Relaxed structures from a DFT study of N on C's site next to a vacancy of Si in SiC (F-43m)

They can include metastable forms and reference structures, such as a clean host or a free molecule. Learned potentials proposed many of the starting structures, and made any amorphous part.

A periodic cell (C127NSi127, charge -1), relaxed in HSE06:
255
Lattice="-8.6979 8.6979 8.6979 8.6979 -8.6979 8.6979 8.6979 8.6979 -8.6979" pbc="T T T"
Si 6.527 8.694 -6.522
C 7.612 5.435 -5.436
Si 10.88 6.507 -4.368
Si 8.697 4.346 -4.346
Si 4.347 4.35 -4.348
Si 6.525 6.523 -4.349
C 3.261 3.262 -3.261
C 7.608 3.263 -3.258
C 11.958 3.261 -3.262
C 5.435 5.438 -3.26
C 9.786 5.435 -3.264
C 3.259 7.617 -3.254
C 7.611 7.61 -3.261
C 5.431 9.777 -3.267
Si 4.348 2.173 -2.173
Si 8.696 2.175 -2.172
Si 13.046 2.176 -2.176
Si 2.173 4.349 -2.174
Si 6.522 4.349 -2.172
Si 10.873 4.348 -2.176
Si 4.348 6.526 -2.172
Si 8.7 6.523 -2.176
Si 2.172 8.708 -2.161
Si 6.523 8.702 -2.172
Si 4.338 10.877 -2.171
Si 2.178 13.037 -2.171
C 3.261 1.088 -1.087
C 7.613 1.091 -1.087
C 11.961 1.088 -1.086
C 5.435 3.262 -1.086
C 9.786 3.264 -1.086
C 3.262 5.436 -1.086
C 7.61 5.438 -1.086
C 1.085 7.61 -1.085
C 5.434 7.614 -1.085
C 3.257 9.804 -1.062
C 1.106 11.956 -1.062
Si -0.002 0.003 0.001
Si 8.699 0.002 0.004
Si 13.047 0 0.001
Si 2.173 2.172 -0.001
Si 6.522 2.171 0.002
Si 10.874 2.177 0.001
Si 4.349 4.348 0
Si 8.697 4.349 0.001
Si 2.174 6.524 0.001
Si 6.522 6.527 0.001
Si 4.347 8.704 0.003
Si 0.006 13.046 0.003
Si 2.183 10.882 0.051
C 3.262 -1.084 1.09
C 7.623 -1.074 1.079
C 11.959 -1.087 1.088
C 1.086 1.088 1.089
C 5.436 1.086 1.087
C 9.79 1.093 1.087
C 14.136 1.085 1.089
C -1.088 3.262 1.089
C 3.262 3.261 1.087
C 7.61 3.262 1.088
C 11.961 3.264 1.089
C 1.087 5.436 1.087
C 5.435 5.436 1.087
C 9.783 5.438 1.089
C 3.26 7.611 1.088
C 7.603 7.618 1.089
C 1.072 9.771 1.09
C 5.411 9.808 1.088
C -1.088 11.959 1.088
C 1.11 14.109 1.088
C -1.08 16.301 1.089
N 3.112 11.81 1.223
Si 13.045 -2.176 2.174
Si 2.182 -0.004 2.172
Si 6.523 -0.013 2.173
Si 10.869 0 2.175
Si 0.001 2.174 2.175
Si 4.35 2.17 2.175
Si 8.697 2.172 2.175
Si 13.047 2.174 2.177
Si -2.175 4.349 2.177
Si 2.176 4.348 2.173
Si 6.522 4.348 2.174
Si 10.872 4.35 2.177
Si -0.002 6.522 2.175
Si 4.348 6.525 2.175
Si 8.693 6.528 2.176
Si 2.169 8.695 2.18
Si 6.509 8.713 2.174
Si -0.003 10.868 2.18
Si 4.3 10.894 2.158
Si -2.174 13.047 2.175
Si 2.195 12.999 2.158
Si 0.014 15.208 2.175
C 5.41 11.962 3.237
C 3.263 14.109 3.237
C 11.958 -3.26 3.264
C 1.09 -1.091 3.259
C 5.426 -1.083 3.266
C 9.785 -1.087 3.263
C 14.133 -1.091 3.26
C -1.087 1.086 3.263
C 3.261 1.088 3.263
C 7.61 1.087 3.263
C 11.958 1.086 3.261
C -3.262 3.262 3.265
C 1.091 3.262 3.259
C 5.438 3.261 3.264
C 9.783 3.261 3.262
C -1.086 5.437 3.261
C 3.263 5.436 3.262
C 7.607 5.436 3.26
C -3.262 7.612 3.261
C 1.084 7.607 3.265
C 5.434 7.612 3.262
C -1.092 9.783 3.265
C 3.259 9.776 3.27
C -3.262 11.961 3.262
C 1.077 11.957 3.27
Si 8.693 -4.345 4.345
Si 6.521 -2.177 4.335
Si 0.003 -0.004 4.347
Si 4.352 -0.005 4.345
Si 13.045 -0.003 4.348
Si 2.175 2.173 4.348
Si 10.871 2.174 4.349
Si 4.349 4.348 4.35
Si 8.695 4.348 4.347
Si 0.006 4.35 4.346
Si -2.172 6.526 4.35
Si 6.523 6.525 4.349
Si 6.507 10.881 4.33
Si 4.347 13.045 4.337
Si 10.868 -2.171 4.353
Si 8.696 -0.001 4.35
Si -2.174 2.176 4.354
Si 6.526 2.171 4.353
Si -4.347 4.351 4.357
Si 2.175 6.522 4.351
Si -0.002 8.697 4.352
Si 4.345 8.697 4.351
Si -2.176 10.873 4.351
Si 2.17 10.869 4.351
C 5.433 -3.264 5.432
C 9.786 -3.263 5.44
C 3.26 -1.095 5.429
C 7.609 -1.088 5.436
C 1.088 1.085 5.435
C 5.434 1.089 5.44
C 9.786 1.088 5.44
C -1.075 3.265 5.426
C 3.261 3.262 5.437
C 7.616 3.26 5.444
C 11.956 3.259 5.434
C -3.256 5.442 5.433
C 1.089 5.438 5.436
C 5.437 5.436 5.438
C 9.776 5.432 5.431
C -1.086 7.613 5.437
C 3.262 7.608 5.44
C 7.609 7.611 5.437
C -3.261 9.788 5.436
C 1.085 9.784 5.44
C 5.434 9.787 5.434
Si 6.52 -4.349 6.517
Si 4.349 -2.178 6.517
Si 8.696 -2.174 6.521
Si 2.175 -0.006 6.518
Si 6.523 -0.001 6.521
Si -0.003 2.175 6.524
Si 4.349 2.174 6.524
Si 8.708 2.173 6.537
Si 2.172 4.348 6.525
Si 6.526 4.348 6.526
Si -2.165 4.369 6.526
Si -4.33 6.534 6.525
Si -0.001 6.525 6.529
Si 4.349 6.522 6.526
Si 8.701 6.524 6.526
Si -6.523 8.696 6.524
Si -2.174 8.698 6.529
Si 2.174 8.697 6.526
Si 6.522 8.701 6.522
C -3.143 3.155 7.49
C -5.543 5.556 7.489
C 7.607 -7.608 7.612
C 5.435 -5.435 7.611
C 9.782 -5.437 7.609
C 3.262 -3.262 7.611
C 7.608 -3.263 7.609
C 1.089 -1.091 7.612
C 5.434 -1.089 7.609
C -1.081 1.079 7.616
C 3.261 1.084 7.609
C 7.61 1.086 7.613
C 1.087 3.261 7.611
C 5.436 3.262 7.612
C -1.079 5.444 7.608
C 3.261 5.436 7.612
C 7.613 5.434 7.613
C -3.254 7.62 7.608
C 1.091 7.614 7.611
C 5.438 7.611 7.612
Si 6.521 -6.522 8.698
Si 4.349 -4.349 8.698
Si 8.696 -4.349 8.697
Si 2.175 -2.176 8.698
Si 6.52 -2.177 8.697
Si 0.003 -0.001 8.699
Si 4.348 -0.001 8.697
Si 8.692 -0.005 8.701
Si -2.174 2.187 8.71
Si 2.172 2.174 8.697
Si 6.523 2.174 8.699
Si 4.347 4.349 8.698
Si -0.009 4.351 8.697
Si -6.511 6.524 8.71
Si -2.201 6.498 8.718
Si 2.17 6.523 8.699
Si 6.526 6.522 8.699
Si -4.347 8.69 8.697
C 5.434 -3.263 9.787
C 3.261 -1.088 9.787
C 7.605 -1.092 9.785
C 1.087 1.087 9.787
C 5.435 1.087 9.784
C -1.085 3.263 9.787
C 3.261 3.263 9.784
C 1.086 5.437 9.785
C 5.436 5.436 9.785
C -3.212 5.486 9.809
Si -2.215 4.378 10.825
Si -4.321 6.484 10.825
Si 4.348 -2.175 10.875
Si 2.173 0.002 10.873
Si 6.521 -0.001 10.873
Si -0.005 2.182 10.87
Si 4.348 2.177 10.871
Si 2.169 4.351 10.873
Si -0.013 6.523 10.871
C 3.261 -3.262 11.963
C 1.085 -1.086 11.961
C -1.092 1.091 11.957
C 3.262 1.092 11.956
C 1.088 3.262 11.961
C -1.084 5.427 11.964
Si -0.004 0.004 13.045
Si 4.349 0.006 13.044
Si 2.172 2.176 13.046
Si 2.175 -2.173 13.052
C 3.265 -1.075 14.123
C 1.085 1.088 14.133
C -1.096 3.261 14.127
Si -0.007 2.176 15.216
C 1.079 -1.08 16.313

A periodic cell (C127NSi127, charge -1, net moment 2 μB), relaxed in HSE06:
255
Lattice="-8.6979 8.6979 8.6979 8.6979 -8.6979 8.6979 8.6979 8.6979 -8.6979" pbc="T T T"
Si 6.527 8.693 -6.522
C 7.611 5.435 -5.436
C 9.787 7.607 -5.438
Si 10.874 6.509 -4.364
Si 8.694 4.346 -4.345
Si 4.347 4.35 -4.348
Si 6.524 6.524 -4.349
Si 4.349 8.7 -4.347
Si 8.699 8.695 -4.35
C 3.261 3.261 -3.261
C 7.606 3.263 -3.257
C 11.958 3.261 -3.262
C 5.435 5.438 -3.26
C 9.784 5.435 -3.263
C 3.26 7.618 -3.254
C 7.609 7.611 -3.261
C 5.429 9.781 -3.265
Si 8.696 2.175 -2.172
Si 13.046 2.175 -2.176
Si 2.174 4.349 -2.174
Si 6.52 4.35 -2.172
Si 10.872 4.349 -2.176
Si 4.348 6.528 -2.172
Si 8.698 6.524 -2.175
Si 2.176 8.713 -2.16
Si 6.521 8.707 -2.172
Si 4.349 10.898 -2.157
Si 2.2 13.048 -2.157
C 3.261 1.086 -1.087
C 7.612 1.09 -1.088
C 11.961 1.088 -1.086
C 16.306 1.088 -1.086
C 5.435 3.262 -1.086
C 9.785 3.263 -1.086
C 3.261 5.436 -1.087
C 7.609 5.438 -1.086
C 1.086 7.612 -1.086
C 5.433 7.615 -1.084
C 9.786 7.608 -1.086
C 3.26 9.808 -1.061
C 1.11 11.958 -1.061
Si 8.701 0.003 0.001
Si 13.047 -0.001 0.001
Si 2.174 2.171 -0.001
Si 6.522 2.172 0.001
Si 10.874 2.177 0.001
Si 4.348 4.348 0
Si 8.696 4.35 0.001
Si 2.174 6.525 0
Si 6.52 6.528 0.001
Si -0.004 8.695 0.003
Si 4.346 8.707 0.002
Si 0.008 13.045 0.003
Si 2.188 10.886 0.051
C 3.26 -1.084 1.089
C 7.621 -1.076 1.081
C 11.959 -1.088 1.087
C 1.086 1.088 1.088
C 5.436 1.086 1.088
C 9.789 1.092 1.087
C 14.136 1.085 1.089
C -1.088 3.262 1.088
C 3.262 3.261 1.086
C 7.61 3.261 1.087
C 11.96 3.263 1.088
C 1.087 5.436 1.086
C 5.435 5.436 1.087
C 9.782 5.438 1.089
C 3.26 7.611 1.089
C 7.602 7.618 1.089
C 1.075 9.773 1.091
C 5.41 9.808 1.089
C -1.088 11.958 1.089
C 1.11 14.108 1.089
C -1.08 16.301 1.089
N 3.113 11.811 1.236
Si 13.046 -2.175 2.175
Si 2.177 -0.003 2.171
Si 6.523 -0.007 2.173
Si 10.871 0.001 2.175
Si 0 2.174 2.175
Si 4.35 2.171 2.175
Si 8.698 2.174 2.175
Si 13.048 2.174 2.178
Si -2.176 4.348 2.177
Si 2.176 4.348 2.173
Si 6.522 4.349 2.175
Si 10.872 4.35 2.178
Si -0.002 6.522 2.174
Si 4.348 6.525 2.175
Si 8.693 6.528 2.176
Si 2.169 8.695 2.18
Si 6.508 8.713 2.173
Si -0.004 10.867 2.18
Si 4.297 10.886 2.161
Si -2.174 13.046 2.174
Si 2.188 12.996 2.161
Si 0.014 15.207 2.172
C 5.409 11.958 3.239
C 3.26 14.108 3.239
C 11.958 -3.26 3.264
C 5.429 -1.084 3.266
C 9.784 -1.087 3.263
C 14.133 -1.09 3.261
C -1.087 1.086 3.262
C 3.26 1.088 3.263
C 7.611 1.087 3.263
C 11.958 1.086 3.261
C -3.262 3.262 3.263
C 1.091 3.262 3.257
C 5.438 3.261 3.264
C 9.784 3.261 3.261
C -1.086 5.437 3.259
C 3.263 5.436 3.262
C 7.608 5.435 3.261
C 1.084 7.606 3.264
C 5.434 7.612 3.262
C -1.092 9.783 3.264
C 3.258 9.773 3.274
C 7.606 9.788 3.26
C -3.263 11.961 3.262
C 1.074 11.956 3.274
Si 8.696 -4.348 4.347
Si 6.521 -2.176 4.34
Si 4.349 -0.001 4.347
Si 2.173 2.174 4.348
Si 0.003 4.349 4.346
Si -2.175 6.523 4.349
Si 6.524 6.525 4.349
Si 8.695 8.699 4.348
Si 6.508 10.875 4.334
Si 4.346 13.045 4.341
Si 10.87 -2.17 4.354
Si 8.699 0.001 4.352
Si -2.175 2.177 4.357
Si 6.528 2.173 4.354
Si 10.875 2.178 4.352
Si 4.35 4.348 4.35
Si 8.699 4.35 4.351
Si -4.347 4.351 4.357
Si 2.174 6.522 4.351
Si -0.002 8.696 4.351
Si 4.345 8.694 4.353
Si -2.177 10.873 4.351
Si 2.169 10.867 4.352
C 5.433 -3.264 5.432
C 9.786 -3.263 5.439
C 3.26 -1.095 5.429
C 7.609 -1.088 5.436
C 1.086 1.086 5.436
C 5.435 1.088 5.439
C 9.787 1.09 5.44
C -1.076 3.268 5.425
C 3.261 3.262 5.437
C 7.618 3.26 5.444
C 11.958 3.26 5.433
C -3.256 5.443 5.428
C 1.09 5.437 5.435
C 5.438 5.435 5.438
C 9.781 5.43 5.434
C -1.086 7.612 5.435
C 3.262 7.606 5.441
C 7.611 7.61 5.437
C -3.262 9.788 5.435
C 1.084 9.783 5.441
C 5.434 9.785 5.435
Si 6.52 -4.349 6.519
Si 4.348 -2.177 6.519
Si 8.698 -2.173 6.523
Si 2.172 -0.004 6.519
Si 6.524 0.001 6.523
Si -0.008 2.177 6.524
Si 4.348 2.174 6.524
Si 8.712 2.177 6.538
Si 2.171 4.348 6.524
Si 6.527 4.348 6.526
Si -2.181 4.358 6.53
Si -4.341 6.517 6.53
Si 0 6.523 6.524
Si 4.349 6.521 6.526
Si 8.706 6.521 6.526
Si -6.522 8.69 6.524
Si -2.175 8.698 6.524
Si 2.174 8.696 6.526
Si 6.524 8.698 6.523
Si -4.35 10.87 6.524
C -3.172 3.195 7.521
C -5.503 5.526 7.522
C 5.435 -5.436 7.611
C 9.782 -5.437 7.609
C 3.261 -3.262 7.611
C 7.609 -3.263 7.609
C 5.435 -1.088 7.609
C -1.085 1.083 7.618
C 3.26 1.085 7.609
C 7.611 1.087 7.612
C 1.086 3.262 7.611
C 5.436 3.262 7.611
C -1.079 5.443 7.604
C 3.261 5.435 7.612
C 7.614 5.434 7.613
C -7.615 7.614 7.618
C -3.256 7.619 7.604
C 1.09 7.612 7.61
C 5.438 7.609 7.612
Si 6.523 -6.523 8.698
Si 4.348 -4.349 8.699
Si 8.696 -4.35 8.697
Si 2.174 -2.175 8.698
Si 6.521 -2.177 8.697
Si -0.002 0.002 8.697
Si 4.348 -0.001 8.697
Si -2.192 2.2 8.698
Si 2.171 2.174 8.697
Si 6.524 2.175 8.698
Si 4.348 4.349 8.698
Si -0.008 4.351 8.696
Si -6.498 6.506 8.697
Si -2.182 6.517 8.689
Si 2.171 6.523 8.699
Si 6.527 6.521 8.699
Si -8.697 8.696 8.697
Si -4.348 8.691 8.696
C 5.435 -3.263 9.786
C 3.261 -1.088 9.786
C 7.606 -1.091 9.784
C 1.087 1.086 9.786
C 5.435 1.088 9.784
C -1.084 3.26 9.787
C 3.26 3.263 9.784
C 1.086 5.436 9.785
C 5.436 5.436 9.785
C -3.173 5.526 9.851
Si -2.192 4.35 10.847
Si -4.349 6.506 10.847
Si 4.348 -2.175 10.875
Si 2.173 0.001 10.873
Si 6.521 -0.002 10.872
Si -0.003 2.178 10.869
Si 4.347 2.177 10.87
Si 2.171 4.35 10.873
Si -0.008 6.523 10.87
C 3.261 -3.262 11.961
C 1.085 -1.087 11.96
C 5.436 -1.085 11.957
C 3.262 1.092 11.955
C 1.087 3.261 11.961
C -1.085 5.429 11.964
Si 4.348 0.003 13.044
Si 2.173 2.174 13.046
Si 2.176 -2.175 13.055
C 3.267 -1.076 14.123
C 1.085 1.087 14.134
C -1.096 3.26 14.127
Si -0.005 2.173 15.217

A periodic cell (C127NSi127, charge +1), relaxed in DD-r2SCAN (15.3% exact exchange):
255
Lattice="-8.6886 8.6886 8.6886 8.6886 -8.6886 8.6886 8.6886 8.6886 -8.6886" pbc="T T T"
Si 6.515 8.689 -6.517
C 11.944 5.431 -5.424
Si 4.346 4.344 -4.345
Si 8.685 4.347 -4.344
Si 6.518 6.517 -4.348
Si 10.851 6.521 -4.336
Si 8.685 8.69 -4.345
Si 6.513 10.862 -4.344
C 3.259 3.258 -3.258
C 7.6 3.258 -3.259
C 11.947 3.258 -3.26
C 5.432 5.431 -3.261
C 9.773 5.43 -3.257
C 7.602 7.602 -3.259
C 5.428 9.772 -3.261
C 3.257 11.973 -3.235
Si 4.344 2.173 -2.172
Si 13.033 2.171 -2.171
Si 2.174 4.342 -2.169
Si 6.515 4.345 -2.173
Si 10.859 4.344 -2.172
Si 4.345 6.516 -2.173
Si 8.686 6.517 -2.171
Si 6.515 8.687 -2.172
Si 4.325 10.857 -2.171
Si 2.186 13.079 -2.157
C 3.257 1.086 -1.087
C 11.946 1.086 -1.086
C 1.085 3.258 -1.085
C 5.429 3.258 -1.086
C 9.772 3.256 -1.087
C 3.257 5.431 -1.086
C 7.602 5.43 -1.086
C 5.43 7.602 -1.086
C 3.256 9.77 -1.087
C 1.108 11.973 -1.087
Si 4.341 0.005 -0.002
Si 13.033 0.001 0.001
Si 17.372 0.002 -0.002
Si 2.171 2.173 0
Si 6.515 2.175 -0.002
Si 10.861 2.174 -0.003
Si -0.001 4.344 0.002
Si 4.343 4.345 0
Si 8.688 4.344 -0.001
Si 2.17 6.516 0.002
Si 6.516 6.515 0
Si 4.345 8.684 0.001
Si 8.695 8.679 0.003
Si 6.529 10.838 0.026
Si 2.172 10.857 -0.018
Si 2.179 15.193 -0.049
C 7.608 -1.078 1.097
C 11.945 -1.084 1.088
C 16.291 -1.085 1.084
C 1.084 1.086 1.083
C 5.428 1.084 1.084
C 9.772 1.086 1.088
C 14.117 1.087 1.088
C -1.088 3.259 1.088
C 3.257 3.258 1.086
C 7.601 3.257 1.085
C 11.945 3.257 1.087
C 1.083 5.431 1.088
C 5.429 5.43 1.086
C 9.775 5.428 1.086
C 3.258 7.602 1.086
C 7.605 7.598 1.087
C 1.082 9.772 1.084
C 5.438 9.761 1.095
C -1.083 11.949 1.084
C 1.107 14.122 1.06
C 3.165 11.828 1.207
Si 4.295 -2.15 2.195
Si 8.7 -2.171 2.173
Si 13.033 -2.173 2.171
Si 2.162 -0.004 2.163
Si 6.515 0.013 2.172
Si 10.863 0.005 2.175
Si -0.003 2.173 2.172
Si 4.342 2.175 2.171
Si 8.689 2.177 2.172
Si 13.032 2.174 2.174
Si -2.175 4.345 2.174
Si 2.171 4.345 2.172
Si 6.515 4.344 2.171
Si 10.861 4.345 2.172
Si -0.005 6.517 2.175
Si 4.344 6.515 2.173
Si 8.689 6.513 2.172
Si -2.173 8.689 2.172
Si 2.172 8.687 2.172
Si 6.522 8.676 2.179
Si 4.369 10.838 2.186
Si 0 10.862 2.17
Si -2.171 13.033 2.17
Si 2.168 13.05 2.171
Si 0.006 15.208 2.16
C -1.08 14.12 3.25
C 11.946 -3.258 3.258
C 7.613 -3.245 3.27
C 1.086 -1.087 3.255
C 5.441 -1.078 3.265
C 9.776 -1.083 3.26
C 14.118 -1.086 3.257
C -1.088 1.087 3.259
C 3.254 1.08 3.25
C 7.603 1.089 3.26
C 11.945 1.094 3.266
C -3.262 3.261 3.262
C 1.084 3.258 3.257
C 5.429 3.257 3.258
C 9.775 3.26 3.26
C -1.095 5.432 3.265
C 3.257 5.43 3.258
C 7.6 5.429 3.257
C 1.084 7.602 3.259
C 5.431 7.598 3.261
C -1.087 9.775 3.257
C 3.259 9.763 3.269
C 7.605 9.77 3.261
C -3.257 11.947 3.257
C 1.083 11.949 3.26
C 5.435 11.937 3.27
Si 10.863 -2.174 4.345
Si 8.689 0.003 4.346
Si 13.03 -0.002 4.342
Si 2.168 2.172 4.342
Si 6.516 2.177 4.346
Si 0 4.347 4.341
Si 4.343 4.344 4.344
Si 8.687 4.347 4.343
Si 2.173 6.517 4.343
Si 6.516 6.513 4.346
Si -0.001 8.69 4.342
Si 8.69 8.685 4.347
Si -2.173 10.861 4.343
Si 2.172 10.86 4.343
Si 4.345 -4.346 4.351
Si 6.516 -2.171 4.356
Si 4.33 0.009 4.353
Si 10.859 2.184 4.354
Si -2.185 6.519 4.351
Si 4.347 8.679 4.351
Si 6.524 10.847 4.357
C 7.603 -5.432 5.434
C 5.43 -3.258 5.43
C 9.774 -3.257 5.431
C 3.256 -1.086 5.432
C 7.604 -1.083 5.432
C 11.945 -1.087 5.43
C 1.084 1.086 5.43
C 5.431 1.086 5.429
C 9.776 1.09 5.433
C -1.085 3.261 5.428
C 3.256 3.256 5.428
C 7.603 3.26 5.431
C 1.086 5.43 5.429
C 5.429 5.428 5.431
C 9.769 5.433 5.426
C -1.09 7.601 5.431
C 3.257 7.599 5.433
C 7.599 7.603 5.43
C -3.262 9.774 5.429
C 1.085 9.774 5.429
C 5.429 9.771 5.434
C -3.285 5.434 5.452
Si 8.689 -6.519 6.521
Si 6.517 -4.346 6.521
Si 4.343 -2.17 6.52
Si 8.688 -2.174 6.52
Si 2.169 0.002 6.52
Si 6.518 0.005 6.519
Si 10.858 -0.004 6.515
Si -0.002 2.172 6.518
Si 4.341 2.174 6.518
Si 8.697 2.184 6.515
Si 2.172 4.344 6.516
Si 6.515 4.345 6.517
Si -2.174 4.361 6.513
Si -4.395 6.504 6.524
Si 0.007 6.521 6.508
Si 4.344 6.514 6.518
Si 8.684 6.52 6.513
Si -2.182 8.685 6.507
Si 2.175 8.69 6.514
Si 6.516 8.686 6.52
Si -0.003 10.86 6.513
C -3.139 3.14 7.51
N -5.551 5.559 7.483
C 7.599 -7.6 7.603
C 5.429 -5.43 7.602
C 3.258 -3.259 7.602
C 7.601 -3.258 7.603
C 1.088 -1.09 7.603
C 5.432 -1.084 7.602
C 9.773 -1.087 7.602
C -1.076 1.075 7.604
C 3.257 1.086 7.603
C 7.609 1.094 7.601
C 1.084 3.258 7.603
C 5.43 3.258 7.602
C -1.081 5.431 7.6
C 3.257 5.429 7.603
C 7.602 5.431 7.602
C -3.286 7.584 7.6
C 1.087 7.603 7.601
C 5.429 7.602 7.604
C -1.095 9.768 7.599
Si -2.15 6.538 8.64
Si 6.514 -6.515 8.69
Si 4.343 -4.345 8.689
Si 2.173 -2.174 8.69
Si 6.515 -2.173 8.689
Si 4.344 0.001 8.69
Si 8.686 -0.002 8.687
Si 2.173 2.171 8.689
Si 6.517 2.174 8.688
Si 0.006 4.343 8.69
Si 4.344 4.344 8.689
Si 8.689 4.346 8.686
Si 2.175 6.518 8.688
Si 6.515 6.516 8.688
Si 0.008 8.698 8.675
C -5.434 7.584 9.747
C 5.429 -3.259 9.775
C 3.259 -1.087 9.774
C 7.6 -1.086 9.775
C 1.089 1.083 9.775
C 5.431 1.087 9.774
C -1.075 3.249 9.78
C 3.257 3.258 9.774
C 1.085 5.431 9.775
C 5.43 5.43 9.774
C -3.063 5.607 9.97
Si 4.343 -2.173 10.86
Si 2.175 -0.002 10.861
Si 0.012 2.159 10.869
Si 4.345 2.173 10.859
Si -2.14 4.285 10.894
Si 2.176 4.343 10.862
C 3.257 -3.258 11.947
C 1.085 -1.086 11.944
C 5.428 -1.085 11.947
C 3.258 1.088 11.944
C 1.089 3.256 11.948
Si 4.341 -4.342 13.034
Si 2.168 -2.169 13.029
Si 4.341 0.002 13.029
Si 2.176 2.17 13.034
Si 0.012 4.329 13.045
C 3.255 -1.078 14.112
C 1.084 1.089 14.118
Si 2.167 0.004 15.201
C 1.078 -1.078 16.288
